First-principles data

Q: What does r2SCAN+rVV10 give for BiScS$_3$ [R3c, no. 161]?
A: The lattice thermal conductivity in its best direction at 300 K by the Boltzmann equation in r2SCAN is 2.99 W/(m K).

Q: What does r²SCAN give for TmAgSe$_2$ [P2$_1$2$_1$2$_1$, no. 19]?
A: The volume is 24 Å³/atom.